Within HSE06 on r2SCAN geometries, an O atom (bonded to 2 In and 2 Ga at 1.88 to 2.38 Å) in amorphous InGaZnO4 (defect-free, quenched sample 6) (remark: such values missed their lab check; a learned potential made the glass) is found to have a ¹⁷O QCC (C_Q) of -3.45 MHz.